Calculated properties

Compound  Symmetry  Case  Theory  Remark  Substitutional energy [eV]
ordered Hf₀.₅Zr₀.₅TaTe₄  P3̄m1, No. 164  S on the Te site (STe) (site 1 of 4), substitution level 1/24  optB88-vdW  doubtful: it includes the strain energy of another functional's geometry  -1.14
MnLi₂Br₅  Cm, No. 8  Co on the Mn site (CoMn), substitution level 1/4  PBEsol  -  1.73
GaBAs2  P3m1  Zn substituting for Ga, 1 in 9  r2SCAN  doubtful  0.11
TlSe-type InGaTe2  I4/mcm  Mn substituting for In, 1 in 8  r2SCAN  doubtful: the cell's symmetry or starting geometry may have kept it from a lower structure  1.27